DFT results

Calculations on nitrogen incorporated on the oxygen sublattice (NO) in hafnium zirconate (#7) (O site, 2 Hf + 1 Zr neighbours at a mean 2.11 Å, net moment 1 μB at charge 0 and 0 μB at charge -1, metastable form at charge -1) with DD-r2SCAN (remark: one charge is never the lowest (negative U); such values missed their lab check) yield an emission width at 0 K (electron capture at charge 0) of 0.54 eV.